First-principles data

- triclinic CaBaP2Te3Se3 (P1, No. 1): DFT (LDA) (remark: doubtful: it relaxed to a cell whose proportions differ from the given one's by over 8%) formation energy -0.78 eV atom⁻¹